Simulation summary

## slab model of the tetragonal HfO<sub>2</sub> (101) surface (P42/nmc, free-standing, 5 cation layers), planes indexed using lattice constants 3.6, 3.6, 5.2 Å, after adsorption of 3 NH<sub>3</sub> on each face of the 45 Å² cell
LDA on r²SCAN+rVV10 geometries results
remark: not checked against measurements; it may have no barrier to the lower form; only metastable
surface formation energy (mean of both faces, relative to the crystal and free NH3 at 0 K): 0.02 J/m^2
formation energy relative to monoclinic P21/c bulk and gas-phase NH<sub>3</sub> at 0 K: 119.7 meV per cation
total-energy change on adsorption per NH<sub>3</sub> added to the pristine slab (negative if stabilizing): -1.357 eV